DFT results

| formula | case | functional | remark | lowest principal static dielectric constant | intermediate principal value of the static permittivity tensor | static dielectric constant κ along the highest-permittivity principal axis |
|---|---|---|---|---|---|---|
| rutile TiO2 | (110) film strained 25% of the way to the lattice of RhO2, space group Cmmm, the ideal rutile cell's axes a ≤ b, single domain at 0 K and fixed strain | DFT (LDA) | the same calculation in r2SCAN+rVV10 missed its lab check; undoped rutile TiO2 comes out much too soft | 196 | 274 | 560 |
| anatase TiO2:Lu (2 Lu replacing Ti, 1 O vacancy, 8-formula-unit cell) | lowest arrangement found, stress-free, space group P1, the ideal anatase cell's axes a ≤ b, single domain at 0 K and fixed strain | DFT-PBEsol | the same calculation in r2SCAN+rVV10 missed its lab check; the anatase cell is probably only metastable; the anatase cell is partly reconstructed | 15.1 | 21.5 | 24.2 |
| perovskite-type SrZrO3 | (001) film at +1% biaxial strain, space group Pnma, pseudocubic axes a ≤ b, single domain at 0 K and fixed strain | r2SCAN+rVV10 with PBEsol's Born charges and ε∞ | not checked against measurements | 33.7 | 35.3 | 42.0 |
| perovskite BiScO3 | stress-free, space group R3c, pseudocubic axes a ≤ b ≤ c, single domain at 0 K and fixed strain | DFT-PBEsol | not checked against measurements; the cell is polar, so this may be a frozen ferroelectric's response | 29.0 | 48.0 | 48.4 |
| defective SrTiO3 in the perovskite structure with 1 Sr vacancy and 1 Ti-site W per 4 f.u. | lowest arrangement found, stress-free, space group P1, pseudocubic axes a ≤ b ≤ c, single domain at 0 K and fixed strain | r2SCAN+rVV10 with PBEsol's Born charges and ε∞ | this method missed its lab check; the cell is polar, so this may be a frozen ferroelectric's response; omits the quantum motion that keeps real SrTiO3 non-polar | 62.9 | 119 | 218 |
| r-TiO2 (rutile phase) | (101) film strained 25% of the way to the lattice of RuO2, space group P21/c, the ideal rutile cell's axes, single domain at 0 K and fixed strain | DFT (LDA) | the same calculation in r2SCAN+rVV10 missed its lab check; functionals disagree over twofold along one direction; undoped rutile TiO2 comes out much too soft | 172 | 190 | 298 |
| defective SrHfO3 in the perovskite structure with 1 Sr vacancy and 2 Hf-site Nb per 8 f.u. | lowest arrangement found, stress-free, space group P1, pseudocubic axes a ≤ b ≤ c, single domain at 0 K and fixed strain | DFT (LDA) | the same calculation in r2SCAN+rVV10 missed its lab check; the cell is polar, so this may be a frozen ferroelectric's response | 34.2 | 39.8 | 43.5 |
| a (001) superlattice of rutile TiO2 and SiO2 | 3 and 3 cation planes in turn, stress-free, space group Amm2, the ideal rutile cell's axes a ≤ b, single domain at 0 K and fixed strain | r2SCAN+rVV10 with PBEsol's Born charges and ε∞ | this method missed its lab check; the cell is polar, so this may be a frozen ferroelectric's response; undoped rutile TiO2 comes out much too soft | 21.9 | 28.0 | 53.0 |